Simulation summary

* gas-phase reaction ZnMe(tBu) → ZnHMe + Me2C=CH2: transition-state theory on ωB97M-V//PBE0-D3(BJ) (remark: not checked against measurements) log10 of the high-pressure-limit rate constant in s⁻¹ at 200 °C -8.1, log10 of the high-pressure-limit rate constant in s⁻¹ at 300 °C -4.3, log10 of the high-pressure-limit rate constant in s⁻¹ at 400 °C -1.5
* gaseous Ga(EtCp), name: (ethylcyclopentadienyl)gallium: B2GP-PLYP-D3(BJ)//ωB97X-D3(BJ) (remark: not checked against measurements) vertical IP 8.46 eV, IP_ad 7.82 eV
* reaction Al(CH3)2* + IrF6* → Al(CH3)2F* + IrF5* on the Al/Ir-terminated IrAl(110) surface: RPBE//rev-vdW-DF2 (remark: this method puts whole depositions too far uphill; the surface itself rearranges) reaction energy with each species adsorbed separately -3.20 eV
* adsorbed WF6 on bare Ir(111), non-dissociative adsorption, θ = 0.98 nm⁻²: vdW-DF2 (remark: the same calculation in r2SCAN+rVV10 missed its lab check) adsorption energy, negative when adsorption is favourable -0.36 eV